Computed values

stannite copper cadmium tin sulphide [I-42m], F_S by r2SCAN with HSE06 band edges → trap level Et − Ev (+/-) 0.84 eV, trap depth Ec − Et (+/-) 0.22 eV
Al₄TiO₈ [C2/m], Si_Al, crystallographic site 4i, (x, y, z) = (0.46, 0, 0.29) by HSE06 (remark: further charges may be stable) → trap level Et − Ev (+/0) 3.53 eV, trap depth Ec − Et (+/0) 0.64 eV